Relaxed structures from a DFT study of a free-standing (100) film of 8 cation layers cut from tetragonal (P42/nmc) Hf0.5Zr0.5O2; indexed on a 3.6 × 3.6 × 5.2 Å cell, Hf and Zr in alternate planes, with 4 H2O taken up on each face per 37 Å² cell

They can include metastable forms, forms that only their symmetry keeps from distorting, and reference structures, such as a clean host or a free molecule. Many lattices were held, and may come from another functional. Learned potentials proposed many of the starting structures, and made any amorphous part.

A film (16 H, 8 Hf, 40 O and 8 Zr atoms), relaxed in r2SCAN+rVV10:
72
Lattice="5.1805 0 0 0 7.1601 0 0 0 32.6" pbc="T T F"
H 4.933 2.436 7.021
O 5.017 3.414 6.975
H 4.123 3.742 7.144
H 1.616 0.004 7.612
H 4.002 0.367 7.605
O 4.908 0.745 7.602
H 1.309 3.873 7.559
O 2.177 4.109 8.002
H 2.239 5.115 7.979
O 2.373 6.82 8.116
H 4.999 1.162 8.479
H 4.494 5.251 9.107
O 1.061 1.79 9.877
O 3.906 5.223 9.87
O 3.563 1.807 10.01
Hf 2.247 0.101 10.136
Zr 2.255 3.52 10.19
O 1.337 5.395 10.291
Hf 4.854 1.791 11.565
O 3.536 7.039 11.738
O 0.89 3.442 11.831
O 3.503 3.664 11.832
Zr 5.06 5.381 11.799
O 0.919 0.158 11.861
O 4.133 1.754 13.513
O 1.446 5.353 13.48
Zr 2.523 0.007 13.65
Hf 2.535 3.605 13.691
O 4.04 5.393 13.669
O 1.603 1.821 13.835
Zr 5.175 1.801 15.326
O 1.025 7.099 15.349
O 3.631 0.054 15.425
O 3.634 3.543 15.392
O 1.046 3.656 15.438
Hf 5.134 5.37 15.394
Hf 2.629 0.02 17.206
O 1.538 1.734 17.161
O 4.13 1.847 17.208
O 4.132 5.336 17.175
Zr 2.589 3.59 17.273
O 1.558 5.451 17.252
O 0.979 3.569 18.764
Hf 0.047 1.785 18.909
O 3.722 7.156 18.931
Zr 0.059 5.383 18.951
O 1.136 0.037 19.121
O 3.63 3.636 19.087
O 1.661 5.231 20.737
Zr 2.7 0.009 20.799
O 4.259 1.727 20.766
O 1.69 1.948 20.77
O 4.224 5.512 20.864
Hf 2.908 3.599 21.034
O 1.24 7.153 22.309
Zr 0.325 1.869 22.411
Hf 0.333 5.287 22.465
O 4.197 3.582 22.59
O 3.849 0.176 22.73
O 1.52 3.6 22.724
H 3.262 0.147 23.493
H 2.747 4.226 24.121
O 0.199 5.729 24.483
H 0.334 0.274 24.621
O 0.399 1.28 24.599
H 1.267 1.514 25.042
O 2.842 4.642 24.998
H 3.749 5.021 24.992
H 0.953 5.385 24.991
H 3.633 1.646 25.455
O 2.739 1.973 25.625
H 2.822 2.951 25.578

A film (16 H, 8 Hf, 40 O and 8 Zr atoms), relaxed in r2SCAN+rVV10:
72
Lattice="5.1805 0 0 0 7.1601 0 0 0 32.4" pbc="T T F"
H 5.025 0.917 7.011
O 5.075 7.118 7.149
H 0.841 6.943 7.322
O 4.636 2.79 7.435
H 0.31 3.241 7.366
H 3.033 3.67 7.495
H 3.334 6.894 7.637
O 2.217 4.041 7.91
H 2.311 5.053 7.889
O 2.492 6.685 8.086
H 4.622 2.421 8.342
H 4.471 5.167 9.006
O 1.045 1.848 9.799
O 4.092 4.854 9.834
O 3.564 1.825 9.863
Hf 2.221 0.187 10.018
Zr 2.27 3.553 10.14
O 1.421 5.432 10.189
Hf 4.84 1.804 11.458
O 3.545 7.037 11.561
Zr 5.098 5.387 11.705
O 0.922 0.171 11.768
O 0.884 3.461 11.776
O 3.491 3.578 11.8
O 4.171 1.657 13.422
O 1.452 5.368 13.39
Zr 2.551 0.017 13.542
O 4.047 5.41 13.549
Hf 2.51 3.621 13.617
O 1.63 1.819 13.757
Zr 0.004 1.781 15.232
O 3.639 0.031 15.337
O 3.64 3.538 15.289
O 1.038 3.652 15.343
Hf 5.133 5.377 15.291
O 1.042 7.093 15.254
O 1.554 1.718 17.065
O 4.132 1.832 17.119
O 4.134 5.34 17.071
Hf 2.64 7.154 17.118
Zr 2.589 3.589 17.177
O 1.55 5.438 17.155
O 0.962 3.551 18.652
Hf 0.083 1.749 18.791
Zr 0.042 5.352 18.866
O 3.726 7.121 18.859
O 1.141 0.002 19.018
O 3.602 3.714 18.986
O 4.281 1.793 20.608
O 1.709 1.91 20.631
O 1.671 5.2 20.64
Zr 2.675 7.144 20.703
O 4.229 5.494 20.847
Hf 2.933 3.567 20.951
O 1.171 7.1 22.218
Zr 0.323 1.818 22.267
Hf 0.372 5.184 22.39
O 4.209 3.546 22.546
O 3.682 0.517 22.575
O 1.548 3.523 22.608
H 3.304 0.203 23.403
H 3.159 2.955 24.064
O 0.106 5.848 24.322
H 0.287 0.322 24.519
O 0.38 1.334 24.498
H 4.444 5.642 24.771
H 4.746 1.705 24.913
H 2.289 2.136 25.04
O 3.144 2.588 24.973
H 1.755 5.596 25.08
O 2.702 5.422 25.248
H 2.753 4.463 25.389

A film (16 H, 8 Hf, 40 O and 8 Zr atoms), relaxed in r2SCAN+rVV10:
72
Lattice="5.1805 0 0 0 7.1601 0 0 0 32.3" pbc="T T F"
H 4.28 0.368 7.022
O 5.062 0.934 7.136
H 3.318 4.023 7.172
H 0.674 0.374 7.328
H 0.828 2.577 7.319
H 2.324 6.068 7.469
O 1.024 3.47 7.662
H 0.084 3.8 7.832
O 2.327 6.983 7.769
O 3.694 4.049 8.057
H 4.377 1.475 8.604
H 4.252 5.458 8.97
O 3.824 1.62 9.415
Zr 2.363 3.335 9.581
O 1.255 1.635 9.652
O 4.237 6.009 9.777
O 1.594 5.204 9.868
Hf 2.382 7.087 9.86
O 3.755 3.569 11.148
Hf 5.008 1.68 11.246
O 1.174 3.316 11.486
Zr 0.127 5.132 11.472
O 3.388 0.43 11.592
O 0.907 7.103 11.577
Hf 2.745 3.473 13.122
O 4.059 5.375 13.115
O 4.448 2.168 13.184
O 1.464 5.162 13.206
Zr 2.451 7.006 13.349
O 1.813 1.78 13.609
O 3.639 0 15.015
Zr 0.076 1.757 15.036
O 3.462 3.758 15.002
Hf 5.051 5.283 15.027
O 0.989 7.025 14.953
O 0.892 3.598 15.322
O 1.519 1.664 16.825
O 4.1 1.859 16.803
O 4.126 5.368 16.845
Zr 2.53 3.588 16.896
O 1.549 5.469 16.937
Hf 2.657 7.146 16.853
O 0.948 3.553 18.399
O 3.71 0.029 18.577
Hf 0.006 1.778 18.554
Zr 0.054 5.378 18.615
O 3.602 3.609 18.729
O 1.111 0.036 18.811
O 4.233 1.718 20.423
O 1.66 1.952 20.424
O 1.63 5.219 20.383
Zr 2.67 0.012 20.452
O 4.193 5.512 20.505
Hf 2.887 3.594 20.675
O 1.223 7.15 21.96
Zr 0.305 1.871 22.064
Hf 0.305 5.286 22.114
O 4.177 3.581 22.232
O 3.835 0.159 22.384
O 1.498 3.602 22.379
H 3.252 0.126 23.15
H 2.715 4.223 23.768
O 0.179 5.723 24.133
O 0.385 1.276 24.249
H 0.32 0.271 24.271
O 2.822 4.633 24.647
H 3.729 5.01 24.635
H 0.933 5.376 24.639
H 1.254 1.51 24.692
H 3.615 1.64 25.109
H 2.805 2.947 25.226
O 2.721 1.969 25.278

A film (16 H, 8 Hf, 40 O and 8 Zr atoms), relaxed in r2SCAN+rVV10:
72
Lattice="5.1805 0 0 0 7.1601 0 0 0 32.3" pbc="T T F"
H 4.566 2.858 7.018
H 0.586 6.375 7.029
O 0.039 2.15 7.146
H 2.611 0.586 7.233
H 2.571 4.254 7.248
O 5.101 5.684 7.186
H 0.899 2.59 7.27
H 4.246 6.14 7.3
O 2.703 3.431 7.734
O 2.469 6.934 7.733
H 4.526 1.596 8.552
H 0.627 5.225 8.629
O 4.024 1.463 9.404
O 1.165 5.129 9.463
O 1.482 1.732 9.84
Zr 2.576 3.494 9.773
Hf 2.562 7.031 9.768
O 3.692 5.33 9.933
Hf 0.058 1.652 11.275
O 1.186 6.856 11.328
O 3.892 3.201 11.392
Zr 5.014 5.242 11.506
O 3.761 0.204 11.598
O 1.264 3.659 11.571
O 3.488 5.192 12.932
O 0.977 1.56 13.108
Hf 2.38 3.531 13.336
Zr 2.438 7.082 13.283
O 0.975 5.479 13.468
O 3.46 1.839 13.687
O 1.11 3.411 14.947
O 3.767 6.846 14.921
Zr 5.021 1.773 15.01
O 1.195 0.148 15.286
O 3.768 3.814 15.258
Hf 0.01 5.337 15.278
Hf 2.591 0.034 16.805
O 4.018 1.555 16.821
O 1.408 5.228 16.791
O 1.499 1.957 17.142
Zr 2.757 3.601 17.07
O 4.013 5.683 17.163
O 4.318 3.527 18.395
O 1.619 7.047 18.617
Hf 0.223 1.841 18.743
Zr 0.153 5.448 18.802
O 1.622 3.822 18.972
O 4.285 0.188 19.151
O 1.34 1.722 20.504
O 4.006 5.176 20.47
Zr 2.762 0.127 20.577
O 3.888 2.172 20.701
Hf 2.534 3.718 20.811
O 1.405 5.674 20.765
O 4.066 0.031 22.167
Zr 5.179 1.886 22.313
O 1.12 3.63 22.259
Hf 0.043 5.506 22.319
O 1.405 0.247 22.618
O 3.765 3.915 22.668
H 1.911 0.308 23.476
H 3.281 3.973 23.545
O 4.948 1.864 24.348
O 0.216 5.475 24.35
H 3.451 1.046 24.808
H 4.845 2.704 24.81
H 1.721 4.671 24.82
H 0.337 6.314 24.809
O 2.578 0.612 24.963
O 2.602 4.258 24.992
H 1.991 1.322 25.258
H 3.169 4.986 25.282
